* unsupported (101) nanosheet comprising 6 cationic layers of orthorhombic Pca21-ZrO₂, polar axis c, with 3 H2O taken up on each face and 1 × (H⁺ taken off on the positive face and H⁺ added on the negative face) per 37 Å² cell: r2SCAN+rVV10 (remark: not checked against measurements) average cation–OH bond length for 3-fold coordinated OH on the positive polar surface 2.27 angstrom, mean net charge from Bader analysis of OH with 3 cation neighbours on the polarisation's positive face -0.68 e
* unsupported (011) nanosheet comprising 8 cationic layers of orthorhombic Pca21-HfO₂, polar axis c, with 5 H2O taken up on each face per 37 Å² cell: r2SCAN+rVV10 (remark: not checked against measurements) average cation–OH bond length for 3-fold coordinated OH on the positive polar surface 2.23 angstrom, mean net charge from Bader analysis of OH with 3 cation neighbours on the polarisation's positive face -0.68 e, mean Bader charge of H2O bound to no cations (at the polarization's positive face) -0.01 e, avg. H₂O–cation bond length (H₂O bound to 1 cation, positive polar face) 2.27 angstrom, avg. Bader partial charge of H₂O (bound to 1 cation, positive polar surface) -0.01 e
* freestanding (011)-oriented monoclinic Hf₀.₅Zr₀.₅O₂ (P21/c) thin film with a thickness of 8 cation layers, Hf and Zr in alternate planes, with 3 H2O taken up on each face per 38 Å² cell: r2SCAN+rVV10 (remark: not checked against measurements; sensitive to the arrangement of H) mean bond distance of OH bridging 3 cations on the side with the lower vacuum level 2.30 angstrom, ⟨q_Bader⟩ for OH coordinated by 3 cations on the lower-E_vac surface -0.71 e, average bond length of H₂O bonded to 1 cation on the surface with the lower vacuum level 2.31 angstrom, avg. Bader charge of 1-fold cation-coordinated H₂O on the slab face with lower E_vac 0.00 e